Simulation summary

Calculations on Fe2Co2Al3Si (P4mm) with PET-OMat-S (machine-learned potential) yield a formation energy of -0.5 eV/atom.
With SevenNet-0 (machine-learned potential), we obtain for trigonal NiMo4Ta (P3m1, #156) (remark: doubtful: it relaxed to a cell whose proportions differ from the given one's by over 8%) a formation energy of 0.0 eV/atom.
Calculations on Co5Cu2Ti7 (P4/mmm) with r2SCAN (remark: doubtful: it includes the strain energy of another functional's geometry) yield a formation energy of -0.2 eV/atom.
With LDA, we obtain for monoclinic CuAg7 (C2/m, #12) (remark: doubtful: it includes the strain energy of another functional's geometry) a formation energy of 0.1 eV/atom.
With HSE06, we obtain for tetragonal Fe2AgSbTe4 (I-42m, #121) (remark: not the ground state) a formation energy of -0.2 eV/atom.
With HSE06, we obtain for Ti2MoAl3 (Cmmm) (remark: doubtful: it includes the strain energy of another functional's geometry) a formation energy of -0.4 eV/atom.
With rVV10, we obtain for monoclinic Hf3S4Te2 (C2/m, #12) a formation energy of -1.4 eV/atom.
Calculations on monoclinic Zr2S2SeTe (P21/m, #11) with AM05 (remark: doubtful: it includes the strain energy of another functional's geometry) yield a formation energy of -1.4 eV/atom.